[r²SCAN+U] triclinic FeSnF6 (P-1): net magnetization = 0.00 μB per atom
[DFT (r2SCAN)] cubic TiFeNiGa (F-43m): net magnetization = 0.00 μB per atom
[DFT (r2SCAN)] orthorhombic Nb3V3Sn2 (Pmm2): net magnetization = 0.02 μB per atom
[DFT (r2SCAN)] monoclinic La4GeSb (P2_1/m): net magnetization = 0.00 μB per atom
[DFT (r2SCAN)] monoclinic Rb2GdGaSi4O12 (C2/c): net magnetization = 0.00 μB per atom
[r²SCAN+rVV10] tetragonal Li4Ba2InSb3 (P-4m2): net magnetization = 0.08 μB per atom
[r²SCAN+rVV10] orthorhombic La4CBiSb (Cmcm): net magnetization = 0.17 μB per atom
[DFT (r2SCAN)] orthorhombic FePd3 (Pmmn): net magnetization = 1.06 μB per atom; vs observed: FePd3 (Cu3Au type, Pm-3m): saturation moment per atom 1.06 μB (300 K)
[r²SCAN+rVV10] monoclinic K2InNpCl6 (C2/m): net magnetization = 0.40 μB per atom
[DFT (r2SCAN)] cubic Cu2CoGa (F-43m): net magnetization = 0.00 μB per atom
[r²SCAN+U] trigonal AcFeTcO6 (P312): net magnetization = 0.00 μB per atom
[r²SCAN+U] trigonal Na3Mo(PO4)2 (P-3m1): net magnetization = 0.00 μB per atom